Simulation summary

With DFT (r2SCAN), we obtain for Mg3Ni3VO8 (C2/m) a magnetic moment per atom of 0.47 μ_B/atom.